tetragonal (P42/nmc) HfO2 with uncompensated vacancies on 3.12% of the O sites, clamped to the polar phase's (111) plane at +2% biaxial strain, in its own lowest orientation, Hf32O62 cell; r²SCAN+rVV10 (remark: the tetragonal cell is distorted, and is tetragonal only on average); average Bader charge of Hf 2.65 e